Zr4N5 in I4/m
functional: r²SCAN
G: 129 GPa
Young's modulus (Y): 321 GPa

NiFe8 in C2/m, (010)-oriented surface
functional: r²SCAN
workfunction: 4.8 eV

Ca6Si2O in P21/c, Na_i
functional: a hydrogen-like model (on r2SCAN's band mass)
remark: a hydrogen-like estimate
defect donor level below the conduction band edge: 0.01 eV
depth of the defect's deepest level from the nearer band edge: 0.01 eV

cubic pyrochlore Ta2Ca2O7
functional: r²SCAN
ΔE_f: -3.3 eV atom⁻¹

Sc15MoC8 in P3m1
functional: r²SCAN
magnetic moment: 0.1 Bohr magnetons per atom

SnSrO3 in R-3, neutral V_O, O-rich
functional: r²SCAN
energy of formation: 4.7 eV

BiInO2 in Imma
functional: HSE06
calculated bandgap energy: 0.0 eV

SnCd7Cu16Si8Se24S8 in Cm, (110)-oriented surface
functional: r²SCAN
remark: may be polar
surface energy per unit area: 0.5 J/m²